Formula & Space group & Functional & Density [g/cm³] & Energy above competing phases [meV/atom] & Cohesive energy [eV/atom] \\
\hline
LiGeSi3As4 & C2/m, monoclinic & r2SCAN+rVV10 & 3.75 & 41 & 3.77 \\